Simulation summary

Crystal; System; Functional; Remark; Band position (harmonic approximation) [cm⁻¹]; Vibrational wavenumber in the harmonic approximation with hydrogen exchanged for deuterium [cm⁻¹]
SiO2(101) (α-cristobalite, 4.9 single silanols/nm²); "band of the Si-O stretch of O bonded to Al and Si (mixed with the Al-O stretch of O bonded to Al and Si; one mode per cell) at the reacting site after the step Al-O-H* + Hf(NMe2)4 → Al-O-Hf(NMe2)3* + HNMe2 (earlier: AlMe3 monomer binds at O-H and loses Me as CH4, then H2O replaces the grafted group's Me with OH, releasing CH4 (twice)), lateral cell size 1.6 nm²"; r²SCAN+rVV10; "such values missed their lab check in r2SCAN+rVV10; the product may have lower forms"; 1108; 1110